Simulation summary

Within PET-OMat-S (machine-learned potential), NiRuSi$_2$ (Pmn2$_1$) is found to have a lowest optical phonon at the zone centre (negative if imaginary) of 123.5 cm⁻¹. Within DFT (PBE), ScMn8Al4 (C2) is found to have a largest spin moment on one atom of 2.170 μB. Within r²SCAN+rVV10, Hf2TiC2N (P3m1) (on the lattice of Hf2ZrC2N) is found to have a density of states within about 0.2 eV of the Fermi level of 0.213 states/eV per atom. A sheet of HfSnS2Se2 (on the lattice of HfTiS2Se2) was studied in AM05 (remark: doubtful), where its work function equals 5.31 eV. Within TPSS, NbWTi2O8 (P2/m) is found to have a density of states within about 0.4 eV of the Fermi level of 0.480 states/eV per atom. InLi$_2$La (Fm$\bar{3}$m) (under an applied pressure of 0.5 GPa) was studied in AM05, where its density of states within about 0.2 eV of the Fermi level equals 0.275 states/eV per atom and its mean Fermi velocity equals 3.706 10⁵ m/s. ordered AlSe$_{0.75}$S$_{0.25}$ (P3m1) ((0001)-plane biaxial strain: -1%) was studied in PBEsol+D3, where its volume equals 23.2 Å³/atom. Sb$_2$GaP$_2$As (P3m1) was studied in PET-MAD-S 1.6 (machine-learned potential) (remark: doubtful: it relaxed to a cell whose proportions differ from the given one's by over 8%), where its volume equals 29.9 Å³/atom. SnGeSi (P3m1) was studied in r2SCAN meta-GGA, where its volume equals 25.7 Å³/atom. Within MACE-MPA-0 (machine-learned potential), SrPbRu2O6 (I-42m) is found to have a lowest optical phonon at the zone centre (negative if imaginary) of -86.41 cm⁻¹. Cs2RuCl6 (Fm-3m) (+1.5% uniaxial strain along [001]) was studied in TPSS, where its net moment equals 0.22 μB/atom. NiAgCuIn (Pmmm) was studied in SevenNet-0 (machine-learned potential), where its bulk modulus equals 117 GPa.